Simulation summary

[MGGAC] Ca4Al2N (calcium aluminum nitride), thin film exposing the (110) face, about 8 Å thick (on the ordered crystal's own axes): theoretical energy gap = 0.00 eV
[hybrid DFT (HSE06)] Hf3Zr3GaBi2 intermetallic (space group P-62m): theoretical energy gap = 0.00 eV
[DFT (r2SCAN)] HfTi5In6 intermetallic (space group Immm), (001) face, 6.3 Å film: theoretical energy gap = 0.00 eV
[HSE12s] Mg2Ge3O8 (space group C2/m): theoretical energy gap = 5.80 eV
[hybrid DFT (HSE06)] ZrPd2Sb (zirconium palladium antimonide) (space group P6_3/mmc), (10-10) face, 7.7 Å film: theoretical energy gap = 0.00 eV
[sX-LDA] Au3ZnSn3 intermetallic (space group R-3), (11-20) face, 7.9 Å film: theoretical energy gap = 0.00 eV
[hybrid DFT (HSE06)] ZrW4Mo5 (space group P4/mmm), (110) surface, 6.7 Å film: theoretical energy gap = 0.00 eV
[DFT (r2SCAN)] Au3In5Sb (space group Imm2), (010) surface, 13.9 Å film: theoretical energy gap = 0.00 eV